When cubic zirconium trialuminide is calculated with r2SCAN, the Zr–Al nearest-neighbor distance is 2.89 angstrom.
We ran r2SCAN+U on MgFe4(PO4)4 (P1) and found that its average volume per atom is 14 Å^3/atom.
We ran r2SCAN on Ni5Zn2As (I4/mmm) and found that its average volume per atom is 11 Å^3/atom.
We ran r2SCAN on CoNi2IrAl4 (No. 166) and found that its hyperbolic bandwidth is 0.00 eV and its avg. Im ε_inter for λ from 800 to 2500 nm is 30.
We ran r2SCAN on Y3PdCu3 (No. 44) and found that its 4d-projected local density of states at the Fermi level per eV per yttrium atom is 1.09, its 4d-projected local density of states at the Fermi level per eV per palladium atom is 0.11 and its 3d-projected local density of states at the Fermi level per eV per copper atom is 0.077.
We ran r2SCAN on C13H22O2 (No. 9) and found that its r2SCAN band gap without spin-orbit coupling is 4.04 eV.
When La3Si4 (Immm) is calculated with r2SCAN, the optical absorption per unit volume of a small spherical particle in water between 400 and 700 nm is 15 μm²/μm³ and the optical absorption per unit volume of a small spherical particle in water between 700 and 1350 nm is 5.7 μm²/μm³.
We ran r2SCAN on Y2ScSi2 (No. 127) and found that its principal EFG component Vzz at the Si site is 2.87 ×10²¹ V/m² and its quadrupole asymmetry parameter for silicon is 0.02.
We ran HSE06 on Ca2YPaN4 (No. 10) and found that its calculated Eg^dir is 2.35 eV, its calculated energy gap including spin-orbit interaction is 2.13 eV and its calculated min. direct gap (incl. SOC) is 2.22 eV.
When Ca8AuZn2 (No. 12) is calculated with r2SCAN, the avg. Bader charge (Ca) is 1.14 e, the avg. Bader charge (Au) is -3.24 e and the avg. Bader charge (Zn) is -2.95 e.
When Y4Co3C5 (C2/m) is calculated with r2SCAN, the mean Bader atomic volume of yttrium is 15.2 Å³, the mean Bader atomic volume of cobalt is 16.8 Å³ and the mean Bader atomic volume of carbon is 13.2 Å³.
When Pd3Au3In (No. 166) is calculated with r2SCAN, the optical absorption per unit volume of a small spherical particle in water between 400 and 700 nm is 22 μm²/μm³ and the optical absorption per unit volume of a small spherical particle in water between 700 and 1350 nm is 4.7 μm²/μm³.
We ran r2SCAN on Zr9TiIn2 (P4/mmm) and found that its bulk modulus is 99 GPa.
When ScCrO4 (No. 70) is calculated with r2SCAN+U, the magnetic moment at the Cr site is 0.79 μB.
We ran r2SCAN on ZrTaNb3 (No. 63) and found that its density of states at the Fermi energy including spin-orbit interaction is 1.55 per eV per atom and its cohesive energy Ec including the spin-orbit interaction is 6.36 eV atom⁻¹.
We ran r2SCAN+rVV10 on C18H32O22Y2 (No. 2) and found that its hull distance is 125 meV/atom, its cohesive energy per atom is 4.79 eV atom⁻¹ and its mass density is 1.83 g cm⁻³.